Crystal & Space group & Functional & Remark & Density of states within about 0.2 eV of the Fermi energy [states/eV per atom] \\
\hline
VCrIr$_{3}$Mn$_{3}$ & P$\bar{6}$m2 & LAK & doubtful: a missing or small moment may come from starting with too little spin, or none & 1.249 \\
HfTa$_{2}$CN$_{2}$ & Immm & LDA (VWN) & - & 0.312 \\